DFT results

Crystal; System; Functional; Remark; Result
alpha-quartz SiO2; V_O–S_O center, M_tot = 1 μ_B at q = +1, M_tot = 0 μ_B at q = 0, metastable state at q = 0; HSE06; "one charge is never the lowest (negative U); such barriers missed their lab check, and real ones can be far lower"; "classical electron trapping barrier from configuration-coordinate potential energy curves, defect charge +1 before capture 0.44 eV; Marcus electron-capture barrier, q = +1 0.40 eV; hole capture barrier from Marcus theory (initial charge state 0) 2.00 eV"
zinc-blende Si0.5Ge0.5; Nb_Si, atomically ordered alloy, net magnetization 1 μB/cell (q = 0), 2 μB/cell (q = -1); HSE06; "from an extrapolated curve; such barriers missed their lab check, and real ones can be far lower"; ΔEb for hole capture, q = -1 (classical, from potential energy curves along the configuration coordinate) 1.51 eV